## a single Al adatom at a B step (with a triangular microfacet), with Ge in every second site of its edge, of Al(111)
transition-state theory on PBEsol with r2SCAN+rVV10's prefactor results
remark: the same calculation in r2SCAN+rVV10 missed its lab check on barriers; the adatom is metastable, as it's lower once it enters or rearranges the surface; the added element's arrangement is assumed
jump rate per path parallel to the step at its foot, 25 °C: 3.2e+07 s⁻¹
jump rate per path parallel to the step at its foot, 100 °C: 3.2e+08 s⁻¹
jump rate per path parallel to the step at its foot, 250 °C: 4.5e+09 s⁻¹
jump rate per path parallel to the step at its foot, 400 °C: 1.9e+10 s⁻¹

## single titanium adatom at the B-type step edge, with its triangular microfacet, on silver (111)
transition-state theory on r2SCAN+rVV10 results
remark: this method missed its lab check on barriers; the adatom is metastable, as it's lower once it enters or rearranges the surface
jump rate per path parallel to the step at its foot, 25 °C: 1.5e+08 s⁻¹
jump rate per path parallel to the step at its foot, 100 °C: 1.1e+09 s⁻¹
jump rate per path parallel to the step at its foot, 250 °C: 9.8e+09 s⁻¹
jump rate per path parallel to the step at its foot, 400 °C: 3.3e+10 s⁻¹